adsorbed MoO₂Cl₂ on hydroxylated bixbyite-type In₂O₃(111), 3.4 bridging OH/nm², molecular adsorption, coverage 0.56 nm⁻²
functional: r²SCAN+rVV10
remark: a bond of the surface opens
shortest bond from adsorbate Cl to surface In: 2.70 Å
shortest bond from adsorbate O to surface In: 2.18 Å
shortest bond from adsorbate Mo to surface O: 1.78 Å
largest change in Mo-Cl bond length on adsorption: 0.264 Å
largest change in Mo-O bond length on adsorption: 0.089 Å